DFT results

Crystal, Symmetry, System, Theory, Remark, Result
tetragonal Sc2NiAl4Ge2, I4/mmm, "(001) face, 9.3 Å thin film", HSEsol, -, work function 3.28 eV
OsSi, Pm-3m, "Ru substituting for Os, 1 in 16", WC, -, density of states within about 0.4 eV of the Fermi level 0.157 states/eV per atom
CdHg2ZnS4, I-42m, "(100) surface, 11.5 Å film", r2SCAN, -, ionization potential 6.51 eV
rhombohedral Au2InSn, R3m, "(11-20) face, 5.9 Å thin film", r2SCAN, doubtful: it includes the strain energy of another functional's geometry, surface energy 0.59 J/m²
rhombohedral YAgOSe, R-3m, "(11-20) face, 7.9 Å thin film", r2SCAN+rVV10, -, electron affinity 3.82 eV
LaZn3Al, I4mm, "(100) surface, 4.3 Å film", vdW-DF-cx, -, density of states within about 0.2 eV of the Fermi level 0.878 states/eV per atom
Pd3S, Cmcm, -, BEEF-vdW, -, density of states within about 0.4 eV of the Fermi level 0.550 states/eV per atom
tetragonal CuMn4GaSe8, I-4m2, "neutral antisite Ga on the Mn sublattice (Ga_Mn), 28-atom supercell", r2SCAN, -, mean outward shift of the defect site's first shell of neighbours 0.006 Å; largest shift of a host atom 0.022 Å
Lu4Zr3O12, P1, -, r2SCAN, -, calculated widest gap near the Fermi level 4.676 eV; calculated gap between filled and empty levels 4.676 eV
triclinic W2Se3Te, P1, "Bi-for-Se substitution (Bi_Se) (site 5 of 6), 1/12 substitution", r2SCAN+D3(BJ), -, calculated widest gap near the Fermi level 0.779 eV; calculated gap between filled and empty levels 0.000 eV
tetragonal Mg3ZnIn2, P4/mmm, "neutral antisite Mg on the In sublattice (Mg_In), 24-atom supercell", BLYP, -, density of states within about 0.4 eV of the Fermi level 0.389 states/eV per atom
monoclinic NaSr2RuO6, P21/c, "neutral missing Ru atom (v_Ru), 40 atoms per supercell, pure elements as reference", PBEsol, -, defect formation energy 11.86 eV
LaPd4Sn2, P42/mnm, "(001) surface, 4.2 Å film", HSE06, -, density of states within about 0.2 eV of the Fermi level 0.884 states/eV per atom
antiperovskite Co3AlC, -, -, PBEsol, -, lattice constant a 3.679 Å
cubic Mn2IrSi, F-43m, "(110) face, 4.1 Å thin film", LDA, doubtful: it includes the strain energy of another functional's geometry, surface energy 3.00 J/m²
tetragonal RuSn2, I4/mcm, -, WC, -, density of states within about 0.4 eV of the Fermi level 0.681 states/eV per atom
tetragonal Sc3Pd2Ag, P4/mmm, -, r2SCAN, -, lattice constant a 3.325 Å; lattice constant c 10.10 Å; density 6.776 g/cm³; mean distance to the nearest neighbour 2.876 Å; mean distance from Ag to its 8 nearest neighbours 2.954 Å
cubic perovskite BaNbO3, -, "Al-for-Nb substitution (Al_Nb), 1/7 substitution", PBEsol+DMFT, -, largest lasting moment of a d shell in the paramagnet 0.154 μB; largest instantaneous moment of a d shell 1.463 μB
cubic TiNb3CN3, Pm-3m, "S-for-C substitution (S_C), 1/4 substitution", PET-OMAD-S (machine-learned potential), -, substitution energy 0.77 eV
tetragonal Ag2TeI4, I4/m, "(100) face, 16.0 Å thin film", HSE06, -, ionization potential 6.78 eV
monoclinic Mg2HfTi3O10, Cm, -, HSE06, doubtful: it includes the strain energy of another functional's geometry, energy of mixing from MgTi2O5 and MgHf2O5 in the Cmcm structure 13.25 meV/atom
Ti3ZnAl, Cmcm, "(110) surface, 7.6 Å film", LDA, -, work function 3.66 eV
magnesium aluminate spinel, Fd-3m, "Ti-for-Mg substitution (Ti_Mg), 1/8 substitution", HSE06, -, substitution energy 1.91 eV
tetragonal lithium tetraborate, I41cd, "F-for-O substitution (F_O) (site 3 of 4), 1/28 substitution", HSE06, doubtful: a label or description may not fit the structure that was computed, mean distance from the doped site to its 2 nearest neighbours 1.673 Å
Na4H4Cl5F3, Cm, -, HSE06, -, volume 18.3 Å³ per atom
hexagonal CaPtGa, P-6m2, "(11-20) face, 4.3 Å thin film", HSE06, doubtful: it includes the strain energy of another functional's geometry, surface energy 0.90 J/m²
rhombohedral NaCrSe2, R3m, "(11-20) face, 9.3 Å thin film", rMS-RPBEl, doubtful: it includes the strain energy of another functional's geometry, surface energy 0.59 J/m²
monoclinic Ca2Zr3O8, C2/m, "(100) face, 15.7 Å thin film", r2SCAN, -, mean distance to the nearest neighbour 2.110 Å; distance between the film's outermost nuclei 14.35 Å; shortest distance between two atoms 2.047 Å
trigonal Ga5AlN5As, P3, -, PET-OMat-S (machine-learned potential), -, elastic constant C44 72.84 GPa; Poisson's ratio (Hill average) 0.246; Vickers hardness (empirical estimate) 12.85 GPa
Pt2CuZn, R-3m, "(11-20) surface, 5.5 Å film", r2SCAN+SOC, doubtful: it includes the strain energy of another functional's geometry, surface energy 1.79 J/m²
rhombohedral Y3Sc2In2N7, R3m, "Ti-for-Y substitution (Ti_Y) (site 1 of 3), 1/9 substitution", r2SCAN, -, substitution energy 0.82 eV
tetragonal CaRhBi2, P4/nmm, "(100) face, 9.0 Å thin film", r2SCAN, -, work function 3.76 eV